First-principles data

Within hybrid DFT (HSE06), AgHg2BS4 in I-4, no. 82 (keeping the AgHg2BSe4 lattice) is found to have a computed lowest direct band-gap energy E_dir of 0.898 eV.
Within DFT (r2SCAN), HfIrCuIn in F-43m is found to have a formation energy of -0.48 eV per atom.
Within DFT (PBEsol), ZrSi in F-43m, no. 216 is found to have a formation energy of 0.48 eV per atom. In the lab, ZrSi (phase not stated) shows a formation enthalpy of -148 kJ/mol, or -0.767 eV/atom.
MgZn5Te6 in P3m1, no. 156 was studied in hybrid DFT (HSE06), where its computed lowest direct band-gap energy E_dir equals 2.255 eV.
Within DFT (PBEsol), ordered CsCd0.5Zn0.5P in P-6m2, no. 187 is found to have a formation energy of -0.34 eV per atom.
Within DFT (r2SCAN), RuRh3 in P4/mmm, no. 123 is found to have a bulk resistivity at room temperature of 7.7 μΩ cm.
Within hybrid DFT (HSE06), YInS2 in R-3m, no. 166 is found to have an effective mass of electrons of 0.91 m_e.
Within DFT (r2SCAN), PdPtNi2GeSi in P4mm, no. 99 (uniaxial strain ε = -2.4% along [110]) is found to have a length of lattice vector a of 3.543 Å, a lattice parameter c of 6.175 Å, a density of 11.13 g/cc, a mean nearest-neighbour distance of 2.347 Å, a shortest Pt–neighbor distance in the first coordination shell of 2.477 Å and a maximum first-shell Pt–neighbour separation r_max of 3.049 Å.